{"formula": "wurtzite BAs", "sg": "P63mc", "case": "electrons", "xc": "HSE06+SOC", "highest power factor over relaxation time (with a coefficient of at least 100 microvolt per K, 300 K) [×10¹⁰ W/(m K² s)]": 19}
{"formula": "monoclinic Ag1 In1 Mg2 Se4", "sg": "Cm, No. 8", "case": "hole transport", "xc": "r²SCAN+SOC", "remark": "The undoped crystal's own electrons and holes change the coefficient by 10 μV/K or more up to 10¹⁸ per cm³ at 600 K and up to 10¹⁹ at 900 K, and the second set's often at heavier doping and lower temperature too. Those values, of which some even have their sign reversed, hang on the gap, and on giving electrons and holes the same relaxation time. r2SCAN usually makes a gap too narrow. HSE06 gives these bands a gap of 1.15 eV", "highest power factor over relaxation time (300 K) [×10¹⁰ W/(m K² s)]": 13, "highest power factor over relaxation time (600 K) [×10¹⁰ W/(m K² s)]": 22, "highest power factor over relaxation time (900 K) [×10¹⁰ W/(m K² s)]": 28}
{"formula": "tetragonal Se1 Te1 Zn2", "sg": "P-4m2, No. 115", "case": "n-type conduction", "xc": "HSE06+SOC", "highest power factor over relaxation time (with a coefficient of at least 100 microvolt per K, 600 K) [×10¹⁰ W/(m K² s)]": 4.0, "highest power factor over relaxation time (with a coefficient of at least 100 microvolt per K, 900 K) [×10¹⁰ W/(m K² s)]": 7.9}
{"formula": "rhombohedral Cd1 Hg1 Te2", "sg": "R3m, No. 160", "case": "n-type conduction", "xc": "r²SCAN+SOC", "remark": "The undoped crystal's own electrons and holes change the coefficient by 10 μV/K or more up to 10¹⁸ per cm³ at 600 K and up to 10¹⁹ at 900 K, and the second set's often at heavier doping and lower temperature too. Those values hang on the gap, and on giving electrons and holes the same relaxation time. r2SCAN can close a real gap. HSE06 gives these bands a gap of 0.32 eV", "highest power factor over relaxation time (300 K) [×10¹⁰ W/(m K² s)]": 0.50, "highest power factor over relaxation time (600 K) [×10¹⁰ W/(m K² s)]": 1.9, "highest power factor over relaxation time (900 K) [×10¹⁰ W/(m K² s)]": 3.9}
{"formula": "tetragonal sodium octafluoroprotactinate(V) (Na3PaF8)", "sg": "I4/mmm, No. 139", "case": "hole transport", "xc": "r²SCAN+SOC", "highest power factor over relaxation time (300 K) [×10¹⁰ W/(m K² s)]": 13, "highest power factor over relaxation time (600 K) [×10¹⁰ W/(m K² s)]": 19, "highest power factor over relaxation time (900 K) [×10¹⁰ W/(m K² s)]": 19}
{"formula": "monoclinic Al1 La1 Te2", "sg": "Pm, No. 6", "case": "hole transport", "xc": "HSE06+SOC", "highest power factor over relaxation time (300 K) [×10¹⁰ W/(m K² s)]": 4.4, "highest power factor over relaxation time (600 K) [×10¹⁰ W/(m K² s)]": 18, "highest power factor over relaxation time (900 K) [×10¹⁰ W/(m K² s)]": 37}
{"formula": "orthorhombic As1 Be1 P1 Sn1", "sg": "I212121, No. 24", "case": "n-type conduction", "xc": "HSE06+SOC", "highest power factor over relaxation time (300 K) [×10¹⁰ W/(m K² s)]": 9.8, "highest power factor over relaxation time (600 K) [×10¹⁰ W/(m K² s)]": 40, "highest power factor over relaxation time (900 K) [×10¹⁰ W/(m K² s)]": 85}
{"formula": "trigonal Al1 F6 In1 Mg1", "sg": "P312, No. 149", "case": "hole transport", "xc": "r²SCAN+SOC", "highest power factor over relaxation time (300 K) [×10¹⁰ W/(m K² s)]": 10, "highest power factor over relaxation time (600 K) [×10¹⁰ W/(m K² s)]": 24, "highest power factor over relaxation time (900 K) [×10¹⁰ W/(m K² s)]": 29}
{"formula": "orthorhombic Cu1 K2 Se4 Ta1", "sg": "Fddd, No. 70", "case": "n-type conduction", "xc": "HSE06+SOC", "highest power factor over relaxation time (300 K) [×10¹⁰ W/(m K² s)]": 11, "highest power factor over relaxation time (600 K) [×10¹⁰ W/(m K² s)]": 16, "highest power factor over relaxation time (900 K) [×10¹⁰ W/(m K² s)]": 18}
{"formula": "Cu4TiSe4", "sg": "I-42m", "case": "electrons", "xc": "r²SCAN+SOC", "remark": "The undoped crystal's own electrons and holes change the coefficient by 10 μV/K or more up to 10¹⁸ per cm³ at 900 K, and the second set's often at heavier doping and lower temperature too. Those values hang on the gap, and on giving electrons and holes the same relaxation time. r2SCAN usually makes a gap too narrow. HSE06 gives these bands a gap of 2.05 eV", "highest power factor over relaxation time (300 K) [×10¹⁰ W/(m K² s)]": 12, "highest power factor over relaxation time (600 K) [×10¹⁰ W/(m K² s)]": 26, "highest power factor over relaxation time (900 K) [×10¹⁰ W/(m K² s)]": 38}
{"formula": "post-aragonite strontium carbonate", "case": "hole transport", "xc": "HSE06+SOC", "highest power factor over relaxation time (300 K) [×10¹⁰ W/(m K² s)]": 12, "highest power factor over relaxation time (600 K) [×10¹⁰ W/(m K² s)]": 32, "highest power factor over relaxation time (900 K) [×10¹⁰ W/(m K² s)]": 47}
{"formula": "Pd2P2O7", "sg": "C2/c", "case": "holes", "xc": "HSE06+SOC", "remark": "The holes are so heavy that they may hop rather than move in bands, which the calculation assumes", "highest power factor over relaxation time (300 K) [×10¹⁰ W/(m K² s)]": 6.9, "highest power factor over relaxation time (600 K) [×10¹⁰ W/(m K² s)]": 6.8, "highest power factor over relaxation time (900 K) [×10¹⁰ W/(m K² s)]": 6.1}
{"formula": "tetragonal Hg4 Mg1 Se5", "sg": "I-4m2, No. 119", "case": "hole transport", "xc": "r²SCAN+SOC", "remark": "The undoped crystal's own electrons and holes change the coefficient by 10 μV/K or more up to 10¹⁹ per cm³ at 300 K, up to 10²⁰ at 600 K and up to 10²⁰ at 900 K, and the second set's often at heavier doping and lower temperature too. Those values, of which some even have their sign reversed, hang on the gap, and on giving electrons and holes the same relaxation time. r2SCAN can close a real gap. HSE06 gives these bands a gap of 0.32 eV", "highest power factor over relaxation time (with a coefficient of at least 100 microvolt per K, 600 K) [×10¹⁰ W/(m K² s)]": 16}
{"formula": "monoclinic Cu2 Hg1 S2 Se2 Sn1", "sg": "C2, No. 5", "case": "n-type conduction", "xc": "HSE06+SOC", "highest power factor over relaxation time (with a coefficient of at least 100 microvolt per K, 900 K) [×10¹⁰ W/(m K² s)]": 5.9}
{"formula": "orthorhombic F2 I1 Na1 O2", "sg": "Cmcm, No. 63", "case": "hole transport", "xc": "HSE06+SOC", "highest power factor over relaxation time (300 K) [×10¹⁰ W/(m K² s)]": 47, "highest power factor over relaxation time (600 K) [×10¹⁰ W/(m K² s)]": 66, "highest power factor over relaxation time (900 K) [×10¹⁰ W/(m K² s)]": 72}
{"formula": "orthorhombic thallium pentaphosphide (TlP5)", "sg": "Pmc21, No. 26", "case": "hole transport", "xc": "HSE06+SOC", "highest power factor over relaxation time (with a coefficient of at least 100 microvolt per K, 300 K) [×10¹⁰ W/(m K² s)]": 11}